Computed values

WTc2H (Immm), (110) surface / r2SCAN+rVV10 / surface energy 2.72 J/m²
Ba7Bi8O24 (11-20) (R32, rhombohedral) / r2SCAN+rVV10 / surface energy 0.95 J/m²